{"formula": "a-La2O3/a-HfO2 interface with a nearby oxygen vacancy", "case": "at a depth of 3.5 Å in amorphous La2O3 from interface 1, 4-fold coordinated by La", "xc": "HSE06", "remark": "one site in one model; a metastable level; the glass itself may hold the carrier; a lower electronic state wasn't relaxed; includes a wider rearrangement of the stack; not converged with the cell's size; this method missed its lab check; includes rebonding", "vertical level above valence band of amorphous La2O3 (charge -2 to -1) [eV]": 4.00, "relaxation energy after the vertical transition (charge -2 to -1) [eV]": 0.32, "mass-weighted displacement ΔQ between the charge states (-1/-2) [amu^½ Å]": 14.9}
{"formula": "a-La2O3/a-SiO2 interface with a nearby oxygen vacancy", "case": "at a depth of 6.1 Å in amorphous La2O3 from interface 1, 4-fold coordinated by La", "xc": "HSE06", "remark": "one site in one model; the glass itself may hold the carrier; includes a wider rearrangement of the stack; not converged with the cell's size; this method missed its lab check; includes rebonding", "vertical level above valence band of amorphous La2O3 (charge +1 to 0) [eV]": 4.62, "relaxation energy after the vertical transition (charge +1 to 0) [eV]": 0.68, "vertical level above valence band of amorphous La2O3 (charge 0 to +1) [eV]": 3.10, "relaxation energy after the vertical transition (charge 0 to +1) [eV]": 0.84, "mass-weighted displacement ΔQ between the charge states (+1/0) [amu^½ Å]": 18.8}